Computed values

Co₂NiCu₃Sn₂ intermetallic [Pm], +1% strain along [001], no Poisson relaxation by DFT (r2SCAN) → magnetic moment 0.37 μB/atom
FeNiSe [P-3m1], on the lattice of FeNiTe by rev-vdW-DF2 → mean distance to the nearest neighbour 2.441 Å, mean distance from the Se site to its 7 nearest neighbours 2.618 Å
In₄TeSe₂S [P3m1] by SevenNet-l3i5+D3(BJ) (machine-learned potential) → volume 30.6 Å³/atom
calcium zirconium lead oxide CaZrPb₂O₆ [F4̄3m] by DFT (PBEsol) → refractive index at 193 nm 2.116, extinction coefficient at 193 nm 1.668, long-wavelength refractive index (mean over directions) 2.431, birefringence (extraordinary less ordinary index) 0.000
Ge2Bi2Se5, sheet, +0.5% biaxial strain in its plane by hybrid DFT (HSE06) → mean distance to the nearest neighbour 2.832 Å, height between the outermost atoms 13.40 Å, shortest distance from Ge to its first shell of neighbours 2.830 Å, longest distance from Ge to its first shell of neighbours 2.846 Å
Mn3Fe7Co2Pd2 [P4mm] by DFT (PBEsol) (remark: doubtful: the cells may be in different spin or electronic states, so their differences needn't come from the stated change) → magnetic moment 0.87 μB/atom
Fe₅Co₂ intermetallic [C2/m], -1.5% strain applied along the [010] axis by MACE-MPA-0 (machine-learned potential) → volume 11.7 Å³/atom
TiNbNi₂Zn₂ intermetallic [P3̄m1], biaxially strained by +0.75% in the (0001) plane by DFT (r2SCAN) → computed band gap 0.00 eV